Calculated properties

r2SCAN meta-GGA gives BeAl2Te3Se in P1, #1 (+3% [100] uniaxial strain) a strain energy of 3.449 meV/atom and a uniaxial normal stress (compression negative) of 1.373 GPa.
SG4 gives Sc2InGaO6 in P-3m1 (-3% uniaxial strain along [0001]) (remark: without LO-TO splitting) a highest optical phonon frequency at Γ of 668 cm^-1.